First-principles data

- Si at the Σ5 (001) twist grain boundary in fcc Al, 1.25 solute atoms per nm²: r²SCAN (remark: this method missed its lab check) ΔE_seg of the lowest-energy segregation site vs. the most stable bulk Al site (negative = favourable) -0.28 eV